Computed values

## zinc-blende ZnS, N on the S site, lowest-energy configuration for each charge state
r2SCAN meta-GGA results
remark: not checked against measurements
elastic dipole P at charge -1, Fermi level at the valence band maximum, with Pij = P δij (positive for expansion of the host): -9.6 eV

## rock-salt TiC in Fm-3m, Ir on Ti's site
DFT (PBEsol) results
remark: not checked against measurements
triply degenerate eigenvalue of the elastic dipole tensor (> 0 for dilatation of the crystal): -0.7 eV